B3LYP-D4/C-PCM with no outer waters gives the [Pt(C₃H₄N₂)₂(H₂O)₂]²⁺ complex in water (square planar, singlet, ligand bound by 2 ring N, protonated at ring N ×2; ligand, in any protonation state: pyrazole) a Pt–N_ring bond distance of 1.987 Å and a d(Pt–OH2) of 2.080 Å.